Computed values

[HSE06] wurtzite aluminium nitride, Ir-on-Al substitution, charge -1, 3 unpaired electrons: distance between Ir and its nearest N neighbour = 2.10 angstrom, spring constant for stretching between iridium and the closest nitrogen atom = 7.3 eV/Å², Ir–N distance (2nd to 4th nearest N atoms) = 2.13 angstrom, k_stretch(Ir–N) for the 2nd–4th closest N atoms to Ir = 7.3 eV/Å²
[rev-vdW-DF2] bare Cu(100), ordered monolayer of the sulfonic acid C4H10O3S (R-SO3H → RSO3* + ½ H2, R = butyl) (remark: this kind of calculation missed its lab check): SAM packing density with the lowest energy per adsorbate (3.94 vs 4.51 vs 5.26) = 4.51 molecules/nm²
[rev-vdW-DF2] reaction 1/2 [RhCl(CO)2]2(g) + 1/4 N2H4(g) → Rh(s) + 2 CO(g) + 1/4 N2(g) + HCl(g) (remark: this method missed its lab check, putting depositions too far uphill): reaction free energy at 200 °C with each gas at 1 bar = -0.27 eV, reaction free energy at 300 °C with each gas at 1 bar = -0.62 eV
[r²SCAN] amorphous oxide of Ga and Zn in the atomic ratio 2:1, O atom (bonded to 2 Ga and 1 Zn; 3.56 Å from the defect) at interstitial H (charge -1; as H on metal; nearest metals Ga at 1.6 Å, Ga at 2.7 Å, Zn at 2.8 Å, Zn at 3.0 Å and Ga at 3.0 Å) (remark: not checked against measurements; a learned potential made the glass; usually not the lowest form at this charge; includes a lasting rearrangement of the glass; without the cell's charged background, about 0.2 eV higher per unit of positive charge; with the core hole its sign may differ): O 1s XPS binding energy shift (initial-state approximation) referenced to the mean of all O sites in the defect-free film = -0.43 eV, initial-state contribution to the O 1s binding energy shift, referenced to the same atom with no defect present = -0.07 eV
[HSE06 on r2SCAN+rVV10 geometries] beryllium- and hafnium-codoped wurtzite GaN, with 25% and 25% of cation sites occupied, respectively, stress-free, one quasi-random Ga24Be12Hf12N48 cell (remark: this method missed its lab check): computed bandgap (counting any defect levels) = 3.3 eV
[HSE06-D3(BJ)//r2SCAN+rVV10] bare (110) facet of InAs, etch step *InF2 + F2(g) → *InF2-F + F (on 1 As and 1 In) (F2 splitting its F-F bond; once the site has reacted with 2 F2), 1.57 nm² cell (remark: not checked against measurements): energy of adsorption before the reaction step (negative if bound) = -0.05 eV, product energy with respect to the separated reactants = -5.13 eV
[r2SCAN ΔSCF on r2SCAN+rVV10 geometries] clean C54-TiSi2(001), Br atom (bonded to Ti, and to Ti of the surface; Br-Ti 2.87 Å, Br-surface Ti 2.71 Å; one of 2 alike) of intact adsorbed TiBr4, coverage 0.64 per nm² (remark: not checked against measurements; the thin slab distorts; the surface is metastable, as it has a lower form; partly dissociated, with a bond stretched by over 18%): Br 3d5/2 binding energy shift relative to Br bonded to Ti in gas-phase TiBr4 (work function of the adsorbate-free surface added) = -3.33 eV, Br 3d5/2 BE shift, initial-state part (adsorbate-free surface WF added, reference: Br bonded to Ti in gas-phase TiBr4) = -1.19 eV, electronic relaxation part of the work-function-corrected bromine 3d5/2 XPS shift vs. Br attached to Ti in TiBr4 vapour (Φ of the adsorbate-free surface added) = -2.14 eV
[r²SCAN] Si2CN4 (Aea2), Au on Si's site (remark: the spin is unsure): number of singly occupied orbitals in the +2 charge state = 1, number of singly occupied orbitals in the +1 charge state = 0.0, number of singly occupied orbitals in the 0 charge state = 1, number of singly occupied orbitals in the -2 charge state = 1, number of singly occupied orbitals in the -3 charge state = 0.0
[PBEsol] α-cristobalite SiO2(101) surface with 4.9 single silanol groups per nm², band of the O-H stretch of weakly hydrogen-bonded OH bonded to Si (the lower in wavenumber of 2 such; 4 modes per cell), 1.6 nm² cell (remark: such values missed their lab check in r2SCAN+rVV10): intensity-weighted mean harmonic frequency = 3490 cm^-1
[transition-state theory on r2SCAN+rVV10 with PBEsol's prefactor] a single Zr adatom at a B step (with a triangular microfacet) of Pd(111) (remark: this method missed its lab check on barriers; the adatom is metastable, as it's lower once it enters or rearranges the surface; the slab's magnetism may be an artefact): ledge-diffusion hop rate per path along the step bottom at 25 °C = 80000 s⁻¹, ledge-diffusion hop rate per path along the step bottom at 100 °C = 2.4e+06 s⁻¹, ledge-diffusion hop rate per path along the step bottom at 250 °C = 1.2e+08 s⁻¹, ledge-diffusion hop rate per path along the step bottom at 400 °C = 1e+09 s⁻¹
[PBEsol] adsorbed Mn monomer on compressively strained Au(111) (1.5%, biaxial) (remark: the same calculation in r2SCAN+rVV10 missed its lab check on metal adatoms): adatom adsorption energy, E_ads = E(slab+atom) − E(slab) − E(atom) = -2.945 eV
[r²SCAN] amorphous oxide of In and Zn in the atomic ratio 5:1, O atom (bonded to 3 In and 1 Zn; to 3 In without the defect; 3.69 Å from the defect) at interstitial H (charge -1; as a hydroxyl; nearest metals Zn at 2.3 Å, Zn at 2.6 Å, In at 2.7 Å, In at 2.7 Å and In at 3.0 Å) (remark: not checked against measurements; a learned potential made the glass; it may ionize in a larger cell; metals trap two of the electrons, and in HSE06 such forms are almost never as stable as charge +1; includes a lasting rearrangement of the glass; without the cell's charged background, about 0.2 eV higher per unit of positive charge; with the core hole its sign may differ): O 1s XPS binding energy shift (initial-state approximation) referenced to the mean of all O sites in the defect-free film = -0.24 eV, initial-state contribution to the O 1s binding energy shift, referenced to the same atom with no defect present = 0.17 eV